Computed values

According to TM, tetragonal Hf₃TiPd₂ in P4mm (biaxial ε_∥ = -2.4%, (001) plane) has a mean atomic volume of 18.0 Å³ per atom. When BN (hexagonal (h-BN), P63/mmc) is measured, the band gap is 5.8 eV (reflection). At the HSE level, w-BN shows a theoretical band gap of 6.65 eV. According to r²SCAN, rhombohedral LiCaRuGa₃ in R3m (+1.5% biaxial strain in (0001), no Poisson relaxation) has a minimum optical phonon frequency ω_min at the Γ point (imaginary modes negative) of 112.5 cm-1. At the r²SCAN level, monoclinic K₂ScSbTe₃S in Pm (+2.4% [001] uniaxial strain, lateral dimensions fixed) shows a static relative permittivity of 21.3. At the HSE level, CsKLi2ZrS4 in P2 (remark: doubtful) shows a CBM effective mass of 1.31 m_e. According to r²SCAN, cubic V₃PtN in Pm-3m has a minimum optical phonon frequency ω_min at the Γ point (imaginary modes negative) of 151.1 cm-1, an e-ph coupling constant of 0.755 and a conduction-electron mean free path at 300 K of 2.037 nm. According to GGA-PBEsol, monoclinic In₂BiSbS₄ in P2/m has a mean atomic volume of 24.2 Å³ per atom. At the HSE level, orthorhombic K₂AuBr₃Cl in Amm2 (remark: doubtful: a missing or small moment may come from starting with too little spin, or none) shows a density of states within about 0.4 eV of the Fermi energy of 0.302 states/eV per atom. According to HISS, K2Li4AsSb in Pmm2 has a transverse wave speed c_T in a polycrystalline solid of 2.264 km/s and a Debye temperature derived from elastic moduli of 253.9 K. At the r²SCAN level, LaIn2HgSi in I4mm shows a density of states within about 0.2 eV of the Fermi energy of 0.423 states/eV per atom. According to GGA-PBEsol, tetragonal MoPt₄ in I4/m has a K_0 of 298 GPa. At the HSE level, monoclinic LaHgHfAs₃ in P2₁/m shows an E_form of -0.93 eV/atom.